## Al2SiTe [C2/m]
r2SCAN+rVV10 with independent particles and HSE06's gap, at long wavelengths results
long-wave birefringence by independent particles: 0.147
long-wave refractive index by independent particles: 3.20

## Bi2TiO5 [Cmc21]
r2SCAN with independent particles and HSE06's gap, at long wavelengths results
long-wave birefringence by independent particles: 0.023
long-wave refractive index by independent particles: 2.21

## V₁₀Mg₉O₂₄ [No. 2]
r2SCAN+U with independent particles and r2SCAN+U's gap, at long wavelengths results
long-wave birefringence by independent particles: 0.119
long-wave refractive index by independent particles: 2.15

## cavoite (V₃CaO₇)
r2SCAN+U with independent particles and r2SCAN+U's gap, at long wavelengths results
long-wave birefringence by independent particles: 0.267
long-wave refractive index by independent particles: 2.08

## HgK₂GeTe₄ [No. 121]
r2SCAN with independent particles and HSE06's gap, at long wavelengths results
long-wave birefringence by independent particles: 0.368
long-wave refractive index by independent particles: 2.72

## ordered Mg₀.₂₅Hg₀.₅Cd₀.₂₅Te [No. 121]
r2SCAN+rVV10 with independent particles and G0W0's gap, at long wavelengths results
long-wave birefringence by independent particles: 0.020
long-wave refractive index by independent particles: 2.84

## SrPbGeO4 [P212121]
r2SCAN with independent particles and HSE06's gap, at long wavelengths results
long-wave birefringence by independent particles: 0.016
long-wave refractive index by independent particles: 1.96

## Sb16Se21S3 [P-1]
r2SCAN with independent particles and HSE06's gap, at long wavelengths results
long-wave birefringence by independent particles: 0.618
long-wave refractive index by independent particles: 4.08

## rutile SnO2 [P42/mnm]
r2SCAN with independent particles and HSE06's gap, at long wavelengths results
long-wave birefringence by independent particles: 0.079
long-wave refractive index by independent particles: 1.94
experiment: size of the birefringence = 0.097 (cassiterite (rutile), at 589 nm), refractive index = 1.9968 (cassiterite, at 589 nm)

## MnCaNaO₄ [No. 63]
r2SCAN+U with independent particles and r2SCAN+U's gap, at long wavelengths results
long-wave birefringence by independent particles: 0.080
long-wave refractive index by independent particles: 2.03

## W₅Li₇O₁₆ [No. 1]
r2SCAN+U with independent particles and r2SCAN+U's gap, at long wavelengths results
long-wave birefringence by independent particles: 0.139
long-wave refractive index by independent particles: 2.25

## ZrSnO4 [Cmmm]
r2SCAN with independent particles and HSE06's gap, at long wavelengths results
long-wave birefringence by independent particles: 0.116
long-wave refractive index by independent particles: 1.99